Formula, Symmetry, System, Method, Remark, Result, measured
Ca4AsSe2Cl, I4/mmm, -, TPSS, doubtful, hole mass (harmonic mean over directions) 0.616 m_e, -
ilmenite-type nickel titanate, -, -2% uniaxial strain along [0001], HSE06, -, "largest spin moment on one atom 1.716 μB; energy relative to the unstrained cell 3.138 meV/atom; uniaxial stress, positive in tension -4.776 GPa", "unstrained NiTiO3 (R-3): ordered moment 2.3 μB (for Ni, neutron diffraction)"
NbSr2O4, I4/mmm, -, MACE-MPA-0 (machine-learned potential), -, bulk modulus 118 GPa, -
In6AsN5, P31m, -, LAK, doubtful: the gap is so narrow that the bands may be crossed or inverted, theoretical smallest direct gap 0.048 eV, -
Ag2CdSiS2Se2, C2, +1.6% biaxial strain in the (001) plane, AM05, -, theoretical smallest direct gap 0.764 eV, -
AlRu2B2, Cmmm, -, PBEsol, -, density 7.981 g/cm³; mean distance to the nearest neighbour 2.130 Å; lattice constant a 2.931 Å; lattice constant b 12.73 Å; lattice constant c 2.798 Å; mean distance from the Ru site to its 6 nearest neighbours 2.251 Å, -
BiBaK, P-62m, -, PBEsol, -, lowest optical phonon at the zone centre (negative if imaginary) 37.40 cm⁻¹, -
GaHgSbS, R3m, -, PBEsol+D3(BJ), -, lowest optical phonon at the zone centre (negative if imaginary) 33.27 cm⁻¹, -